Q: What does r2SCAN, of the electrons alone, at long wavelengths give for Hf1 O8 Ta2 Zn1 in C2/c, #15?
A: The index of refraction is 2.160 and the optical anisotropy Δn is 0.107.

Task: estimate the r2SCAN+U result for NiTi(PO4)2 in P21/m.
Answer: B$_0$ 67 GPa